Calculated properties

r²SCAN-D4//ωB97X-D3(BJ) predicts that the gas-phase abstraction Ni(dmap)2 + OH → Ni(CH3N(CH3)CH2CH(CH2)O)(dmap) + H2O (dmap: 1-dimethylamino-2-propoxide) (remark: the same calculation in ωB97M-V missed its lab check on activation energies) has an activation enthalpy at 298 K (from separated reactants, doublet path) of -48.0 kJ/mol. HSE06 on r²SCAN geometries gives an In atom (bonded to 6 O; 3.47 Å from the defect) at interstitial H (charge -1; as H on metal; nearest metals Zn at 1.7 Å, In at 2.1 Å, Zn at 2.9 Å, Ga at 3.0 Å and In at 3.2 Å) in amorphous InGaZnO4 (remark: such values missed their lab check, which had only other elements; a learned potential made the glass; usually not the lowest form at this charge; includes a lasting rearrangement of the glass) a quadrupole coupling C_Q of ¹¹⁵In of -134 MHz. ωB97M-V//r²SCAN+rVV10 predicts that the reaction O-Hf(C5H5)(NMe2)2* + H2O → O-Hf(NMe2)2(OH)* + CpH (co-reactant's ligand exchange; following O-H* + HfCp(NMe2)3 → O-Hf(C5H5)(NMe2)2* + HNMe2; the grafted Hf is bonded to one O of the surface) on α-cristobalite SiO2(101) with 4.9 single silanols per nm² (1.63 nm² cell) (remark: r2SCAN+rVV10 missed its lab check on barriers; a higher saddle may lie on the way) has an activation barrier (from the adsorbed state) of 1.22 eV, a transition-state energy (relative to the separated reactants) of 0.52 eV and a reverse barrier (from the adsorbed products) of 0.78 eV. RPBE//rev-vdW-DF2 predicts that the reaction Ru(CH3)(CO)2* → Ru(CO)2* + CH3* on Ru(0001) (remark: no saddle, as the path falls straight to the products) has an energy of the proposed path's top above the adsorbed reactant of 0.34 eV.